Computed values

* rock-salt SnSe in Fm-3m, Zn-for-Sn substitution (Zn_Sn), 1/16 substitution: vdW-DF3-opt2 calculated energy gap between occupied and unoccupied states 0.000 eV
* Sc2AlIn3Te8 in C2/m: PBEsol heat of formation -0.57 eV/atom
* V6IrAl in Pm-3, neutral Ir antisite on the Al site (Ir_Al), 32 atoms per supercell: r²SCAN mean outward relaxation of the nearest neighbours around the defect -0.007 Å, max. displacement of host atoms 0.012 Å
* Ba3MnN3 in P63/m, (0001) surface, 13.6 Å film: r2SCAN+rVV10 vacuum work function 2.54 eV
* YRh2Zn2 in P4/mbm, (100) surface, 10.8 Å film: LDA (remark: doubtful: it includes the strain energy of another functional's geometry) surface energy γ 2.36 J/m^2
* TaMoWAl in I4/mmm: PBEsol V/N 16.0 Å³/atom
* Y4BiP3S4 in I-42m: HSE06 V/N 20.6 Å³/atom
* MgZr4Cu(110) slab in P4/mmm, 8.8 Å slab: r2SCAN+D3(BJ)+SOC (remark: doubtful: the average over energy may be far from the value at the Fermi level itself, and can even change the other way) electronic DOS in a window of about ±0.2 eV centered on the Fermi energy 1.040 states/eV per atom
* Zr3In2Al in P4/mmm, (110) surface, 4.4 Å film: r²SCAN electronic DOS in a window of about ±0.2 eV centered on the Fermi energy 1.886 states/eV per atom
* Pb2CdSe2Te in P-3m1, (10-10) surface, 11.1 Å film: WC ionization potential 4.88 eV
* MgCd5S6 in P3m1, neutral Cd vacancy (site 5 of 5), 48-atom cell, from the pure elements: SevenNet-l3i5 (machine-learned potential) defect formation enthalpy ΔHf 3.15 eV
* Mn3Co in P4/mmm: PBEsol (remark: doubtful) bulk modulus B0 198 GPa
* ZnAs2 in P21/c, Sb substituting for Zn (site 2 of 2), 1 in 8: PBEsol (remark: doubtful) ΔE_sub 1.68 eV
* In2Al2PAs3(11-20) slab in P3m1, 6.2 Å slab: r²SCAN ionization potential 5.58 eV
* Si5C7 in Pm, neutral C-site vacancy (V_C) (site 5 of 7), Si-rich environment, 24 atoms per supercell: r²SCAN defect formation enthalpy ΔHf 1.98 eV
* Pb5SnS4Se2 in P-3m1: MS2 (remark: doubtful: it includes the strain energy of another functional's geometry) heat of formation -0.51 eV/atom
* SrNiSi2(11-20) slab in R3m, 9.7 Å slab: mBEEF (remark: doubtful: it includes the strain energy of another functional's geometry) surface energy γ 0.84 J/m^2
* Rb2Po3 in Cc, neutral Rb-site vacancy (V_Rb) (site 2 of 2), Rb-rich environment, 30 atoms per supercell: PET-MAD-S 1.6+D3(BJ) (machine-learned potential) defect formation enthalpy ΔHf 2.62 eV
* WPd3Au in Cm: r²SCAN calculated band gap 0.00 eV
* Pd3AuP8 in R-3, neutral P-site vacancy (V_P) (next to 1 Au, 1 P and 2 Pd), 24-atom cell, μi = μi(pure element): r²SCAN defect formation enthalpy ΔHf 1.52 eV
* MnRhPt6 in I4/mmm, Ag-for-Rh substitution (Ag_Rh), 1/4 substitution: r²SCAN (remark: doubtful: the smearing may have much effect on the result) spin polarization near EF -2.41 %
* Y8P3Se4S in R-3m, neutral native Se interstitial (Se_i), 32 atoms per supercell: r²SCAN electronic DOS in a window of about ±0.4 eV centered on the Fermi energy 0.310 states/eV per atom
* WMo2Co2(110) slab in I4mm, 4.4 Å slab: PBEsol net magnetization 0.00 μ_B/atom
* CuAuIn4 in I422: PBEsol (remark: doubtful) excess enthalpy over a mechanical mixture of I4/mcm AuIn2 and I4/mcm CuIn2 -3.481 meV atom⁻¹
* Nb2Mo2O11 in R-3m, free-standing 2D crystal, 1-layer-thick film: r2SCAN+D3(BJ) ionization potential 9.06 eV
* GaIn4BP6 in Cm: AK13 harmonic mean of the directional hole effective masses 0.327 mₑ
* SrMg2Pd in Cmcm, La-for-Sr substitution (La_Sr), 1/8 substitution: r²SCAN ΔE_sub -0.24 eV
* Sc3CuZn3Si2 in P-62m: PBEsol bulk modulus B0 110 GPa
* BeHg2Te3(100) slab in Cmc21, 6.5 Å slab: LDA ionization potential 5.49 eV
* CeCr2CSi2 in P4/mmm, neutral C antisite on the Si site (C_Si), 24-atom cell, μi = μi(pure element): PBEsol defect formation enthalpy ΔHf 2.22 eV
* Mn3Co3Si2(11-20) slab in R3m, 3.9 Å slab: HSE03 vacuum work function 3.92 eV
* CoPtNi3 in R3m: PET-OMat-S (machine-learned potential) heat of formation 0.03 eV/atom